We ran HSE06+D3(BJ)//r2SCAN+rVV10 on a 4-atom Ta cluster on clean beta-phase Si$_3$N$_4$(0001) (unreacted with the surface) (remark: the same calculation in r2SCAN+rVV10 missed its lab check; an atom lies within the surface; rests on an intact structure that is metastable against reacting with the surface; the surface is metastable, as it has a lower form) and found that its heaped or upright form energy, taken relative to the flat-lying form is -0.66 eV.
We ran HISS on an O–Hf defect pair (O$_{i}$–Hf$_{In}$) in monoclinic IGZO (P2/m, #10) (with its cations ordered, on the In site with 6 O neighbours at a mean 2.19 Å, net spin 0 μB at charge +1 and 1 μB at charge 0, in a metastable form at charge +1) (remark: a lower electronic state was found; one charge is never the lowest (negative U); such values missed their lab check) and found that its E$_{abs}$ for electron photoemission to the conduction band from q = 0 (vertical) is 4.04 eV.
We ran PBEsol on the Fe interstitial (Fe$_{i}$) in wurtzite gallium nitride (P6$_3$mc, #186) (charge +3, 5 unpaired electrons) and found that its d_Fe–N (3 nearest N) is 1.93 angstrom, its Fe–N stretching force constant for the 3 nearest N neighbors is 8.7 eV/Å², its d_Fe–Ga (3 nearest Ga) is 2.43 angstrom, its Fe–Ga stretching force constant for the 3 nearest Ga neighbors is 7.1 eV/Å², its 4th to 6th shortest Fe–Ga interatomic distance is 2.49 angstrom and its Fe–Ga stretching force constant for the 4th to 6th nearest Ga atoms is 6.0 eV/Å².
When the aqueous cleavage of the Ge-Ge bond of GeH2(GeH3)-GeH3 (a cluster model of germanium) by F⁻ (2 further explicit waters, etchant at 1 mol/L, direct path with no adduct) is calculated with LC-ωPBE-D3(BJ)/SMD//B3LYP-D4 (remark: this method missed its lab check; ωB97M-V's barriers for Ge and SiGe are far above those from measured etch rates), the Δ‡G at 25 °C (greatest increase from the reactants or any preceding local minimum) is 155.8 kJ mol⁻¹ and the log10 of the Eyring rate constant per bond (s⁻¹) at 25 °C and 1 M etchant is -14.5.
When model 2 of the a-HfO$_2$/a-SiO$_2$ interface with a nearby oxygen vacancy (1.2 Å into the amorphous SiO2 from interface 1, total charge 0, reaction: Si-Si + H2O → Si-OH + H-Si) is calculated with HISS + transition-state theory with a kT/h prefactor (remark: one path at one site in one model; not checked against measurements), the decadic logarithm of the forward rate constant in 1/s, corrected for zero-point energy, at 125 °C is -13.6, the decadic logarithm of the forward rate constant in 1/s, corrected for zero-point energy, at 400 °C is -2.5, the log10 of the ZPE-corrected reverse rate constant in s⁻¹ at 125 °C is -18.0 and the log10 of the ZPE-corrected reverse rate constant in s⁻¹ at 400 °C is -5.2.
When an O–Mo defect pair (O$_{i}$–Mo$_{In}$) in bixbyite indium oxide (Ia-3, #206) (charge 0, spin 1/2, on the In site with 6 O at a mean 2.19 Å, about C1 symmetry, nucleus: In with 7 O at 2.14 to 2.30 Å, 3.52 Å from the atom with the most spin) is calculated with PBEsol on HSE06 geometries (remark: the isotropic part lacks core polarization), the ¹¹⁵In isotropic hyperfine constant is 223 MHz and the ¹¹⁵In anisotropic HF coupling A$_{aniso}$ (A∥ = A$_{iso}$ + 2A_aniso) is 1.33 MHz.
When In2O3 (Ia-3) with Pb on 1.56% of the In sites (4.8×10²⁰ cm⁻³) (periodic array of neutral dopants, site beside 6 O, at the undoped r2SCAN lattice, site symmetry 2, no spin-orbit coupling) is calculated with LAK on r2SCAN geometries (remark: not checked against measurements; another form is close in energy, and other methods may prefer it; the mass is rough, as the band is strongly mixed), the band velocity at E$_F$ normalised to the undoped value after correction for band folding by the dopant array is 0.73.
We ran DD-r2SCAN on a N–Sn defect pair (N$_{i}$–Sn$_{Si}$) in diamond cubic silicon (net spin 1 μB at charge 0 and 0 μB at charge -1, in a metastable form at charge 0) and found that its mass-weighted structural difference ΔQ = (Σ m$_i$ ΔR_i²)^½ between charge states 0 and -1 is 2.44 amu^½ Å and its largest atomic displacement between the 0 and -1 charge states is 0.31 angstrom.